* Y2N (P-3m1): r2SCAN+rVV10 ρ × λ (worst axis) 34.5 ×10⁻¹⁶ Ω m²
* Sc3NiB7 (Cmcm): r²SCAN ρ × λ (worst axis) 40.3 ×10⁻¹⁶ Ω m²
* Ba₈RhAu₂Ga (Cmmm): r²SCAN ρ × λ (worst axis) 51.9 ×10⁻¹⁶ Ω m²
* Zn₂Al₅ (C2/c): r²SCAN ρ × λ (worst axis) 7.87 ×10⁻¹⁶ Ω m²